[ωB97M-V//ωB97X-D3(BJ)] capture of a free electron by vapor-phase Co(C2H4)2 with dissociation to Co(C2H4)⁻ + C2H4 (remark: not checked against measurements; spin-contaminated; a ground state's spin is unsure): reaction threshold energy from thermochemistry at 0 K = 1.27 eV
[PBE0-D3(BJ)//ωB97X-D3(BJ)] H⁻ formation from gas-phase TiH by electron attachment with loss of atomic Ti (remark: not checked against measurements; a ground state's spin is unsure): reaction threshold energy from thermochemistry at 0 K = 1.97 eV
[r²SCAN-D4//ωB97X-D3(BJ)] SeO2 + Cl⁺ + 2e⁻ channel in the electron ionization of gas-phase SeO2Cl (remark: not checked against measurements): reaction threshold energy from thermochemistry at 0 K = 13.97 eV
[PBE0-D3(BJ)//ωB97X-D3(BJ)] InClI + Cl⁺ + 2e⁻ channel in the electron ionization of gas-phase InCl2I (remark: not checked against measurements): reaction threshold energy from thermochemistry at 0 K = 16.53 eV
[CCSD(T)//ωB97X-D3(BJ)] dissociative electron attachment to gas-phase ZrF2Cl yielding ZrFCl⁻ + F (remark: not checked against measurements; a ground state's spin is unsure): reaction threshold energy from thermochemistry at 0 K = 5.53 eV
[CCSD(T)//ωB97X-D3(BJ)] the gas-phase dissociative ionization e⁻ + Mg(SiH3)Cl → MgCl⁺ + SiH3 + 2 e⁻ (remark: not checked against measurements): reaction threshold energy from thermochemistry at 0 K = 10.25 eV
[ωB97M-V//ωB97X-D3(BJ)] the gas-phase dissociative electron attachment e⁻ + PF3 → PF2 + F⁻ (remark: not checked against measurements): reaction threshold energy from thermochemistry at 0 K = 2.32 eV
[PBE0-D3(BJ)//ωB97X-D3(BJ)] dissociative electron attachment to gas-phase GeHBr yielding GeBr⁻ + H (remark: not checked against measurements): reaction threshold energy from thermochemistry at 0 K = 1.25 eV
[r²SCAN-D4//ωB97X-D3(BJ)] gas-phase dissociative ionization e⁻ + MnMe(CO)4 → Mn(CO)4⁺ + CH3 + 2 e⁻ (remark: not checked against measurements; a ground state's spin is unsure): reaction threshold energy from thermochemistry at 0 K = 9.97 eV
[r²SCAN-D4//ωB97X-D3(BJ)] gas-phase dissociative ionization e⁻ + MoCp(allyl)(CO) → MoCp(CO) + allyl⁺ + 2 e⁻ (remark: not checked against measurements; a ground state's spin is unsure): reaction threshold energy from thermochemistry at 0 K = 11.55 eV
[r²SCAN-D4//ωB97X-D3(BJ)] capture of a free electron by vapor-phase RhH(CO)3 with dissociation to RhH(CO)2⁻ + CO (remark: not checked against measurements): reaction threshold energy from thermochemistry at 0 K = 0.22 eV
[r²SCAN-D4//ωB97X-D3(BJ)] gas-phase dissociative ionization e⁻ + TeH(SMe) → TeH⁺ + SMe + 2 e⁻ (remark: not checked against measurements): reaction threshold energy from thermochemistry at 0 K = 11.07 eV
[B2GP-PLYP-D3(BJ)//ωB97X-D3(BJ)] SnF2Br + Br⁺ + 2e⁻ channel in the electron ionization of gas-phase SnF2Br2 (remark: not checked against measurements): reaction threshold energy from thermochemistry at 0 K = 14.67 eV
[CCSD(T)//ωB97X-D3(BJ)] the gas-phase dissociative electron attachment e⁻ + TaMeCl → TaCl + CH3⁻ (remark: not checked against measurements; includes a large, rough spin-orbit shift; a ground state's spin is unsure): reaction threshold energy from thermochemistry at 0 K = 2.82 eV
[r²SCAN-D4//ωB97X-D3(BJ)] the gas-phase dissociative ionization e⁻ + SiHFBr → SiFBr⁺ + H + 2 e⁻ (remark: not checked against measurements): reaction threshold energy from thermochemistry at 0 K = 11.70 eV
[B2GP-PLYP-D3(BJ)//ωB97X-D3(BJ)] gas-phase dissociative electron attachment e⁻ + Ti(NMe2)(OH) → Ti(OH) + NMe2⁻ (remark: not checked against measurements; a ground state's spin is unsure): reaction threshold energy from thermochemistry at 0 K = 3.24 eV
[PBE0-D3(BJ)//ωB97X-D3(BJ)] gas-phase dissociative electron attachment e⁻ + SeMe(SMe) → SeMe + SMe⁻ (remark: not checked against measurements): reaction threshold energy from thermochemistry at 0 K = 0.70 eV
[r²SCAN-D4//ωB97X-D3(BJ)] gas-phase AsH2⁺ production via e⁻ + AsH2(SH) → AsH2⁺ + SH + 2e⁻ (remark: not checked against measurements): reaction threshold energy from thermochemistry at 0 K = 12.17 eV
[PBE0-D3(BJ)//ωB97X-D3(BJ)] electron-impact ion-pair formation from gas-phase HfCl4(CO) giving HfCl3(CO)⁺ and Cl⁻ (remark: not checked against measurements): reaction threshold energy from thermochemistry at 0 K = 8.26 eV
[ωB97M-V//ωB97X-D3(BJ)] the gas-phase dissociative electron attachment e⁻ + InH2(OMe) → InH2⁻ + OCH3 (remark: not checked against measurements): reaction threshold energy from thermochemistry at 0 K = 1.93 eV
[ωB97M-V//ωB97X-D3(BJ)] gas-phase dissociative ionization e⁻ + SnMe2Cl2 → SnMeCl2⁺ + CH3 + 2 e⁻ (remark: not checked against measurements): reaction threshold energy from thermochemistry at 0 K = 10.70 eV
[r²SCAN-D4//ωB97X-D3(BJ)] electron-attachment-induced dissociation of gaseous CF3CHFCHF2 into F and isomerized CF3CHFCHF⁻, parent molecule: 1,1,1,2,3,3-hexafluoropropane (remark: not checked against measurements): reaction threshold energy from thermochemistry at 0 K = 2.26 eV
[ωB97M-V//ωB97X-D3(BJ)] gas-phase dissociative electron attachment e⁻ + iPr-fmd → (CH3)2CHNCHNC(CH3)2 + H⁻, parent molecule: the neutral radical of the N,N'-diisopropylformamidinato ligand (remark: not checked against measurements): reaction threshold energy from thermochemistry at 0 K = 0.65 eV
[r²SCAN-D4//ωB97X-D3(BJ)] the gas-phase dissociative electron attachment e⁻ + AsFBr2 → AsFBr + Br⁻ (remark: not checked against measurements): reaction threshold energy from thermochemistry at 0 K = -0.56 eV